First-principles data

Formula & Symmetry & Functional & Volume per atom [Å³/atom] \\
\hline
CuTe2 & P-3m1 & r²SCAN+rVV10 & 23 \\